DFT results

DFT (PBEsol) predicts that a (110)-oriented surface of MnCo4 in No. 87 (11.6-Å-thick slab) (remark: doubtful) has a vacuum work function of 4.5 eV. r2SCAN meta-GGA gives a sheet of In2Ga2Se3Te (remark: doubtful) a valence band maximum below the vacuum level of 6.2 eV. vdW-DF3-opt2 predicts that a sheet of TiP2O6F2 in P-3 (2 layers) has a valence band maximum below the vacuum level of 8.7 eV. BEEF-vdW predicts that Pd2In3 in No. 164 has a N(E) within ~0.4 eV of E_F of 0.283 states/eV per atom. DFT-LDA predicts that the (10-10) surface of NiAgBi2 in P-3m1 (11.1 Å film) has a N(E) within ~0.2 eV of E_F of 0.490 states/eV per atom. r2SCAN meta-GGA gives Co3NiAl4 in P4/mmm a N(E) within ~0.4 eV of E_F of 0.363 states/eV per atom, a spin polarization near E_F of 24.67 % and a largest local spin magnetic moment μ_spin of 0.641 μ_B. OFR2 predicts that a (10-10) film of Pd6Sn2Si (with a thickness of about 12 Å, orientation given in the ordered crystal's own axes) has a vacuum work function of 4.6 eV. PBEsol+DMFT gives La438 in No. 139 a maximum long-time d-shell magnetic moment in the paramagnetic phase of 0.475 μ_B and a largest unscreened (instantaneous) d-shell local moment of 1.055 μ_B. r2SCAN+D3(BJ)-ATM gives a neutral Ge vacancy in Ba2ZrGeO6 in Fm-3m (40-atom cell, from the pure elements) an E_f of 12.0 eV. r2SCAN meta-GGA predicts that a neutral Au vacancy (site 2 of 3) in Sr2Au4CuSi3 in P-4m2 (30-atom cell, from the pure elements) has an E_f of 1.2 eV. r2SCAN meta-GGA predicts that S_C in PuNiC2 in No. 38 (dopant: S, 25%) has a spin polarization near E_F of 71.34 %, a net spin magnetic moment per cell of 9.881 μ_B and a largest local spin magnetic moment μ_spin of 4.881 μ_B. TPSSh predicts that Se_O in davemaoite (calcium metasilicate) in No. 221 (1 in every 24 substituted) has a calculated largest eigenvalue gap in the neighborhood of the Fermi level of 3.552 eV and a calculated HOMO-LUMO energy gap ΔE_HL of 3.552 eV. HSE06 hybrid DFT gives a (100)-oriented surface of ordered Mg0.5Cd0.5S in No. 115 (10.2-Å-thick slab) an electron affinity (EA) of 3.5 eV. r2SCAN meta-GGA predicts that Cd_In in Zr5InPb3 in No. 193 (1 in every 4 substituted) has a N(E) within ~0.4 eV of E_F of 0.656 states/eV per atom. r2SCAN meta-GGA gives a (11-20)-oriented surface of ScIn2AlN4 in No. 160 (7.9-Å-thick slab) a mean NN distance of 2.116 Å, a film thickness (nucleus to nucleus) of 6.627 Å and a shortest interatomic distance of 1.897 Å. BEEF-vdW gives La8As3PSe4 in No. 166 a N(E) within ~0.4 eV of E_F of 0.523 states/eV per atom.